According to ωB97M-V//r2SCAN+rVV10, the reaction Ru(CO)3(tmm·H)* + H2 → RuH(CO)3* + tmm·H2 on amorphous WO3 with 4.1 OH per nm² (a model of tungsten's native oxide), carrying the product of O-H* + Ru(tmm)(CO)3 → O-Ru(CO)3(tmm·H)* (in-plane cell area 1.46 nm²) (remark: not checked against measurements; a higher saddle may lie on the way; an approximate top, which may be no true saddle; one patch of a glass that a learned potential made) has an activation barrier relative to the adsorbed state of 1.41 eV and a transition-state energy relative to the separated reactants of 1.32 eV.
According to optB88-vdW//r2SCAN+rVV10, the reaction O-H* + Hf(NEtMe)4 → O-Hf(NEtMe)3* + HNEtMe (Hf(NEtMe)4 = tetrakis(ethylmethylamido)hafnium) at a full inhibitor layer of ethanol (bound by EtOH + OH* → C2H5O* + H2O; 5.9 per nm²) on amorphous HfO<sub>2</sub> with 6.7 OH per 100 Å² of surface (in-plane cell area 1.19 nm²) (remark: not checked against measurements; a lower path may exist; crowded by its periodic images; from a constrained structure, not a true saddle; one patch of a glass that a learned potential made) has an activation barrier relative to the adsorbed state of 5.54 eV.
At the r2SCAN+rVV10 level, the reaction O-H* + Ru(PhEt)(Et-chd) → O-Ru(PhEt)(Et-chd·H)* (Ru(PhEt)(Et-chd) = (1-ethyl-1,4-cyclohexadiene)(ethylbenzene)ruthenium) on amorphous Si<sub>2</sub>N<sub>2</sub>O (1.7 NH<sub>2</sub>/nm², 3.4 OH/nm², 3.4 NH/nm²) (in-plane cell area 1.18 nm²) (remark: this method missed its lab check on barriers; a lower path may exist; its edge-sharing tetrahedra may be unusually reactive; one patch of a glass that a learned potential made; the slab has a lower form) shows an activation barrier relative to the adsorbed state of 1.56 eV and a transition-state energy relative to the separated reactants of 0.58 eV.
According to r2SCAN+rVV10, the reaction N-H* + HfCp(NMe2)3 → N-Hf(NMe2)3* + CpH (HfCp(NMe2)3 = (cyclopentadienyl)tris(dimethylamido)hafnium) on SiO<sub>2</sub>(101) (α-cristobalite, NH<sub>2</sub> coverage 4.9 nm⁻²) (in-plane cell area 1.63 nm²) (remark: this method missed its lab check on barriers; a higher saddle may lie on the way; a lower path may exist; the slab has a lower form; the surface is metastable, as it has a lower form) has an activation barrier relative to the adsorbed state of 1.70 eV and a transition-state energy relative to the separated reactants of 0.79 eV.
According to ωB97M-V//r2SCAN+rVV10, the reaction Ru(CO)3(chd·H)* + H2 → RuH(CO)3* + chd·H2 on amorphous TiO2 with 4.1 OH per nm², carrying the product of O-H* + Ru(chd)(CO)3 → O-Ru(CO)3(chd·H)* (in-plane cell area 1.46 nm²) (remark: not checked against measurements; one patch of a glass that a learned potential made) has an activation barrier relative to the adsorbed state of 1.03 eV, a transition-state energy relative to the separated reactants of 0.89 eV, a reaction energy with the products still adsorbed, referenced to the separated reactants of 0.03 eV, a net reaction energy with reactants and products at infinite separation of 0.98 eV, a ΔE<sub>rxn</sub> (separated reactants → separated products, surface annealed) of 0.17 eV and an E<sub>des</sub> of the gaseous product of 0.95 eV.
According to RPBE//r2SCAN+rVV10, the reaction EtI → C2H4I* + H* (by C-H scission, with the H going to the surface's N; EtI = iodoethane) on TiN(100) (clean surface) (in-plane cell area 1.16 nm²) (remark: r2SCAN+rVV10 missed its lab check on barriers; a lower path may exist) has an activation barrier relative to the adsorbed state of 1.36 eV and a transition-state energy relative to the separated reactants of 1.55 eV.
At the r2SCAN+rVV10 level, the reaction [C5H14NSi]* + Cu(hfac)2 → hfac* + [C5H14NSi]Cu(hfac)* (Cu(hfac)2 = bis(hexafluoroacetylacetonato)copper) at a full inhibitor layer of (dimethylamino)trimethylsilane (bound by SiMe3(NMe2) → SiC5H14N* + ½ H2; 1.9 per nm²) on bare Ru(0001) (1.57 nm² cell) (remark: not checked against measurements; from a constrained structure, not a true saddle; the adsorbed precursor is ionized, so this holds only at about one per cell) shows an activation barrier relative to the adsorbed state of 0.90 eV.
According to r2SCAN+rVV10, the reaction Mo(PhEt)2 → Mo(PhEt)* + PhEt (Mo(PhEt)2 = bis(ethylbenzene)molybdenum) on AlN(0001) fully covered by NH<sub>2</sub> and NH<sub>3</sub> in a 3:1 ratio, one per top Al site (in-plane cell area 1.00 nm²) (remark: this method missed its lab check on barriers; a higher saddle may lie on the way; a lower path may exist; an unconfirmed saddle; the polar slab has an unscreened field) has an activation barrier relative to the adsorbed state of 2.01 eV.
According to rev-vdW-DF2//r2SCAN+rVV10, the reaction C4H12NOSi* + H2 → C4H13NOSi + H* at a full inhibitor layer of bis(dimethylamino)dimethylsilane (bound by SiMe2(NMe2)2 + H* → SiC4H12N* + C2H7N; 2.0 per nm²) on amorphous MoO<sub>3</sub> slab with a surface OH density of 4.1 per nm², modeling the native oxide on molybdenum (in-plane cell area 1.46 nm²) (remark: r2SCAN+rVV10 missed its lab check on layers' densities and losses; one patch of a glass that a learned potential made) has an activation barrier relative to the adsorbed state of 1.99 eV, a transition-state energy relative to the separated reactants of 1.86 eV, a reaction energy with the products still adsorbed, referenced to the separated reactants of 0.63 eV, a net reaction energy with reactants and products at infinite separation of 2.02 eV and an E<sub>des</sub> of the gaseous product of 1.39 eV.
According to optB88-vdW//r2SCAN+rVV10, the reaction RuCp2 → Ru(C5H5)* + C5H5* (RuCp2 = bis(cyclopentadienyl)ruthenium) on OH-terminated wurtzite ZnO(0001) with a bridging hydroxyl density of 5.6 nm⁻² (in-plane cell area 1.08 nm²) (remark: r2SCAN+rVV10 missed its lab check on barriers; from a constrained structure, not a true saddle; the polar slab has an unscreened field) has an activation barrier relative to the adsorbed state of 1.43 eV and a transition-state energy relative to the separated reactants of 0.64 eV.
At the r2SCAN+rVV10 level, the reaction O-H* + Hf(MeCp)2Me(OMe) → O-Hf(MeCp)2Me* + MeOH (Hf(MeCp)2Me(OMe) = methoxo(methyl)bis(methylcyclopentadienyl)hafnium) on amorphous InGaZnO<sub>4</sub> with 6.9 OH per 100 Å² of surface (in-plane cell area 1.16 nm²) (remark: this method missed its lab check on barriers; one patch of a glass that a learned potential made; the slab has a lower form) shows an activation barrier relative to the adsorbed state of 0.62 eV and a transition-state energy relative to the separated reactants of -1.03 eV.
According to r2SCAN+rVV10, the reaction Ru(tmm)(CO)3 → C7H5O3Ru* + H* (by C-H scission; Ru(tmm)(CO)3 = tricarbonyl(trimethylenemethane)ruthenium) on NiAl(110) (clean surface) (in-plane cell area 0.92 nm²) (remark: this method missed its lab check on barriers; a higher saddle may lie on the way; the adsorbed molecule has a nearly broken bond) has an activation barrier relative to the adsorbed state of 0.83 eV.
According to optB88-vdW//r2SCAN+rVV10, the reaction LaCp3 → LaCp3* (between the inhibitors; LaCp3 = tris(cyclopentadienyl)lanthanum) at a full inhibitor layer of (dimethylamino)trimethylsilane (bound by SiMe3(NMe2) → SiC5H14N* + ½ H2; 2.0 per nm²) on bare W(110) (1.48 nm² cell) (remark: not checked against measurements; may include the layer's own decomposition; the inhibitors move aside, over an unknown barrier; the top is only an upper limit; the top may be a constrained point on the way into the layer) has an activation barrier relative to the adsorbed state of 0.54 eV.
According to rev-vdW-DF2//r2SCAN+rVV10, the reaction O-H* + ZnEt2 → O-ZnEt* + C2H6 (ZnEt2 = diethylzinc) at a full inhibitor layer of aniline (bound by aniline + OH* → C6H6N* + H2O; 4.5 per nm²), less one molecule per cell, on amorphous Al<sub>2</sub>O<sub>3</sub> with 7.2 OH per 100 Å² of surface (in-plane cell area 1.11 nm²) (remark: not checked against measurements; crowded by its periodic images; one patch of a glass that a learned potential made; the slab has a lower form) has an activation barrier relative to the adsorbed state of 1.01 eV.
According to optB88-vdW//r2SCAN+rVV10, the reaction C4H7O* → C3H7* + CO* at a full inhibitor layer of butanal (bound by butanal → C4H7O* + ½ H2; 6.1 per nm²) on clean (0001) facet of Co (in-plane cell area 1.47 nm²) (remark: r2SCAN+rVV10 missed its lab check on layers' densities and losses) has a ΔE‡ of 1.17 eV.
According to r2SCAN+rVV10, the reaction HfCp(OMe)3 → Hf(OMe)3* + C5H5* (HfCp(OMe)3 = (cyclopentadienyl)trimethoxohafnium) on bare C54-TiSi2(001) (1.57 nm² cell) (remark: this method missed its lab check on barriers; a higher saddle may lie on the way; the saddle may be that of another motion; the slab has a lower form) has an activation barrier relative to the adsorbed state of 0.69 eV and a transition-state energy relative to the separated reactants of -2.85 eV.